* PtSnZrS6 (P3m1), In substitutional on Zr (InZr), 1 of 4 replaced: DFT (LDA) (remark: doubtful: it includes the strain energy of another functional's geometry) substitution energy 4.36 eV
* Ag2PdY3(110) surface (P4/mmm), thickness t = 10.0 Å: optB88-vdW DOS within ~0.2 eV of EF 0.839 states/eV per atom
* theta-Al2Cu (I4/mcm), neutral Al-on-Cu antisite, 24-atom cell, Al-rich: AM05 (remark: doubtful: it includes the strain energy of another functional's geometry) E_form 0.47 eV
* alpha-MoB2 (P6/mmm), Ga substitutional on Mo (GaMo), 1 of 8 replaced: PBEsol+D3(BJ) DOS within ~0.4 eV of EF 0.444 states/eV per atom
* Zn2PdHf(110) surface (F-43m), thickness t = 6.7 Å: SevenNet-0 (machine-learned potential) surface energy 1.20 J m⁻²
* beta-GaS (P63/mmc), Bi substituting for S, 1 in 16: r2SCAN+D3(BJ) substitution energy 3.08 eV
* Pt2Ta (Immm), neutral Ta vacancy (VTa), 27 atoms per supercell: WC DOS within ~0.4 eV of EF 0.564 states/eV per atom
* RuCaBN(100) surface (P4/nmm), thickness t = 7.1 Å: DFT-r2SCAN surface energy 1.79 J m⁻²
* Ni5Sc4Ca(110) surface (P4/mmm), thickness t = 6.7 Å: DFT (LDA) (remark: doubtful: it includes the strain energy of another functional's geometry) surface energy 1.48 J m⁻²
* Nb2ZrHf3N6 (P-6m2): DFT-HSE06 DOS within ~0.4 eV of EF 0.270 states/eV per atom
* Al4CoTi, film, in (010) orientation,, roughly 10 angstroms thick, using the ordered phase's crystallographic axes, outermost aluminum atoms replaced by germanium: DFT-PBEsol calculated energy gap 0.00 eV
* AlPbPt6 (P4/mmm): mBEEF volume per atom 15.4 Å³/atom
* AuRuNb (Cmcm), neutral Au vacancy (VAu), 36 atoms per supercell: DFT-PBEsol DOS within ~0.4 eV of EF 0.578 states/eV per atom
* LaBrI2 (P21/m), (110) surface, 11.6 Å film: BLYP+D3(BJ) calculated smallest valence-to-conduction band gap at the same k-point 2.065 eV
* Ni4Pd4Pt(110) surface (I4/mmm), thickness t = 11.3 Å: DFT-HSE06 (remark: doubtful: the cells may be in different spin or electronic states, so their differences needn't come from the stated change) work function 4.53 eV
* Ca3Ni7SiGe (R3m): LAK (remark: doubtful: it includes the strain energy of another functional's geometry) formation energy from the elements -0.23 eV per atom